Simulation summary

AlMe2Cl adsorbed on bare β-Si3N4(10-10) (coverage 0.76 per nm², reacted: split into AlCH3 (on N), CH3 (on Si) and Cl (on Si), 1 Al-C and 1 Al-Cl bonds opened) was studied in HSE06-D3//r²SCAN+rVV10 (remark: not checked against measurements), where its reactive adsorption energy (against half a free [AlMe2Cl]2 molecule) equals -7.01 eV.
A (211)-oriented surface of Si (silicon) in Fd-3m (18.9 Å slab, a cut that shares one atomic plane's atoms between the two sides, reconstructed in a cell of 3.85 × 18.84 Å, for the outermost Si atom) was studied in DFT (r2SCAN) (remark: may depend on the slab's thickness; the slab may have begun to change phase, so it may depend on the thickness), where its Bader charge equals 0.31 e, its d_min(Si-Si) equals 2.337 angstrom and its site-resolved magnetic moment equals 0.00 Bohr magnetons.